At the r²SCAN+rVV10 level, a Pnma SrNbO3 (010)/Fm-3m Rh2P (100) junction shows a work per unit area to separate the interface into two free surfaces of 3.91 J/m², a shortest distance across the interface of 2.27 Å and a work function of the film minus that of the substrate of -2.93 eV.
According to r²SCAN+rVV10, a P-31m Ta2N (10-10)/Pmc2_1 AlGaN2 (100) [wurtzite (11-20)] junction has a shortest distance across the interface of 2.01 Å and an interfacial dipole of -0.41 eV.
According to HSE06+SOC, the interface of In0.4375Al0.0625Ga0.5P with Ge, strained to Ge (110) (remark: this method failed a lab check: barrier for electrons) has an E_c(second layer) - E_c(first layer) of -0.307 eV.
At the r²SCAN+rVV10 with HSE06 band edges level, Pbam Ca2SnO4(010) on Fm-3m BaO(100) shows an E_v(film) - E_v(substrate) of -1.32 eV and an E_c(film) - E_c(substrate) of -0.07 eV.
According to HSE06+SOC, the interface of Zn0.5Cd0.5Se0.125Te0.875 with InAs0.75P0.1875Sb0.0625, strained to InP0.5625Sb0.4375 (110) has an E_v(first layer) - E_v(second layer) of -0.160 eV, a calculated bandgap of the first layer of 1.469 eV and a calculated bandgap of the second layer of 0.195 eV.
According to r²SCAN, the a-B2Ti2O7–GaN interface (remark: a learned potential made the glass) has an insulator density of 2.398 g/cm^3 and an optical permittivity of the dielectric of 3.129.
At the HSE06 level, Al in place of Si at the interface of Ti5Si3(10-11) on Si(001) (1.69×10¹⁴ per cm²) (remark: another sort of site lies lower; a nearly equal site gives another shift; the contact is strongly strained; the reference site may not be converged; an idealized interface; the same calculation in r2SCAN failed its lab check) shows a ΔE_seg (bulk Si → interface) of -1.49 eV, an energy to transfer the dopant from the Ti5Si3 interior to the interface of -1.87 eV and an E(impurity in Ti5Si3) − E(impurity in Si) of 0.38 eV.
At the HSE06+SOC level, In0.3125Ga0.6875P/In0.375Al0.625P on GaAs(001) shows an E_c(second layer) - E_c(first layer) of -0.194 eV, an E_v(first layer) - E_v(second layer) of 0.375 eV, a calculated bandgap of the first layer of 1.960 eV and a calculated bandgap of the second layer of 2.141 eV.
According to r²SCAN with hybrid band edges, the a-Hf0.8Ge0.2O2–Si interface (remark: a learned potential made the glass; this method failed its lab check) has an E_c(insulator) - E_c(semiconductor) of 1.753 eV and an E_v(semiconductor) - E_v(insulator) of 3.199 eV.
According to r²SCAN+rVV10, P63/mmc MnAs(10-10) on P4/mmm TiAlN2(001) [rock salt (100)] has a work per unit area to separate the interface into two free surfaces of 1.52 J/m², a shortest distance across the interface of 2.53 Å and a work function of the film minus that of the substrate of 3.18 eV.
According to r²SCAN+rVV10, P4/mmm NbRu(110) on P-31m Ta2N(11-2-1) has a work per unit area to separate the interface into two free surfaces of 4.54 J/m², a shortest distance across the interface of 2.16 Å and a work function of the film minus that of the substrate of 0.25 eV.
At the r²SCAN with hybrid band edges level, the a-B0.6Ti0.4O1.46N0.16–InP interface (remark: a learned potential made the glass; this method failed its lab check) shows an E_c(insulator) - E_c(semiconductor) of 1.937 eV and an E_v(semiconductor) - E_v(insulator) of 2.234 eV.